First-principles data

Within HSE06, monoclinic Ca₂MgWO₆ in C2/m is found to have a computed least direct gap of 4.68 eV, a computed band gap with spin-orbit coupling of 4.62 eV and a computed least direct gap with spin-orbit coupling of 4.65 eV.
NiInTeO6 in P42nm was studied in r²SCAN+U shifted to the HSE06 gap, where its refractive index at long wavelengths equals 2.52, its electronic permittivity equals 6.34, its refractive index at 589 nm equals 2.86, its birefringence at long wavelengths equals 0.497, its birefringence at 589 nm equals 0.870 and its onset of direct absorption at 1 per μm equals 1.76 eV.
Within HSE06, ZnNpF6 in Fm-3m is found to have a computed band gap of 4.22 eV.
rhombohedral YBi₂NiO₆ in R3 was studied in r²SCAN+U, where its nearest neighbours (Ni–O) equals 2.10 Å, its nearest neighbours (Y–O) equals 2.20 Å and its nearest neighbours (Bi–O) equals 2.26 Å.